Calculated properties

* Nb₅Si₃ (Fmmm), Y dopant on a Nb site (site 3 of 3), 1 out of 20: r2SCAN+SOC (remark: doubtful: it includes the strain energy of another functional's geometry) energy of substitution 0.85 eV
* plattnerite (PbO₂), Al dopant on a Pb site, 1 out of 8: MS-PBEl energy of substitution -3.23 eV
* CaLaZnIn (F-43m), Cd substituting for In, 1 in 8: DFT (PBEsol) energy of substitution 0.39 eV
* PtTe (R3̄m), Zn dopant on a Pt site, 1 out of 14: DFT (r2SCAN) (remark: doubtful: it includes the strain energy of another functional's geometry) energy of substitution 0.93 eV
* In₂Ba₃P₄ (C2/c), Cd dopant on an In site, 1 out of 8: DFT (PBEsol) energy of substitution 0.86 eV
* V₂Ta₃CN₄ (P6̄m2), Ti dopant on a Ta site (site 1 of 2), 1 out of 12: DFT (r2SCAN) energy of substitution -0.38 eV
* B2 RuV (Pm3̄m), Cr dopant on a vanadium site, 1 out of 16: DFT (r2SCAN) energy of substitution -0.52 eV
* Au₂Ti (I4/mmm), Rh dopant on a Ti site, 1 out of 9: DFT-LDA (remark: doubtful: it includes the strain energy of another functional's geometry) energy of substitution 2.20 eV
* MgCdS2 (P3m1), In substituting for Cd (site 2 of 3), 1 in 9: DFT (PBEsol) energy of substitution 1.05 eV
* Cd7HgS6Te2 (P3m1), As substituting for S (site 1 of 6), 1 in 18: SevenNet-0+D3(BJ) (machine-learned potential) energy of substitution 1.80 eV
* Ga₃In₅As₈ (Pmm2), Sn dopant on an As site (site 1 of 6), 1 out of 16: hybrid DFT (HSE06) (remark: doubtful: it includes the strain energy of another functional's geometry) energy of substitution 1.81 eV
* 1T-NbS₂, Ni dopant on a Nb site, 1 out of 9: r2SCAN+D3(BJ) energy of substitution 2.99 eV
* Y₄Se₃S (Pm3̄m), Bi dopant on an Y site (next to 6 Se), 1 out of 16: DFT (PBEsol) energy of substitution 4.13 eV
* RbBrCl₂ (R3̄m), I dopant on a Br site, 1 out of 12: hybrid DFT (HSE06) (remark: doubtful: it includes the strain energy of another functional's geometry) energy of substitution -0.25 eV
* ilmenite-type MgGeO₃, C dopant on a Ge site, 1 out of 8: mBEEF (remark: doubtful: it includes the strain energy of another functional's geometry) energy of substitution 3.39 eV
* HgCu₂SiSTe₃ (Cm), In dopant on a Hg site, 1 out of 4: DFT-LDA energy of substitution 0.08 eV
* Al₂InSc₅ (I4/mcm), Lu dopant on a Sc site (6-fold site), 1 out of 20: DFT (r2SCAN) energy of substitution 0.18 eV
* La2GeI2 (R-3m), As substituting for Ge, 1 in 7: r2SCAN+D3(BJ)-ATM (remark: doubtful) energy of substitution -1.85 eV
* CuSc₂Se (P2₁/m), Te dopant on a Se site, 1 out of 8: SevenNet-0 (machine-learned potential) energy of substitution 1.01 eV
* GaIn₆P₇ (P1), Se dopant on a P site (site 2 of 4), 1 out of 14: DFT-LDA (remark: doubtful: it includes the strain energy of another functional's geometry) energy of substitution 0.16 eV
* Ti₃Sb (I4/mmm), Si dopant on a Sb site, 1 out of 9: DFT (r2SCAN) energy of substitution -0.16 eV
* BiAs₃Se₆ (P2₁/m), Br dopant on a Se site (site 2 of 6), 1 out of 24: DFT-LDA (remark: doubtful: it includes the strain energy of another functional's geometry) energy of substitution -0.50 eV
* TaKO₃ (Pm3̄m), Se dopant on an O site, 1 out of 24: MACE-MPA-0 (machine-learned potential) energy of substitution 5.62 eV
* Sn₂Pt₄LaCa (P6̄m2), In dopant on a Sn site, 1 out of 8: DFT (r2SCAN) energy of substitution -0.01 eV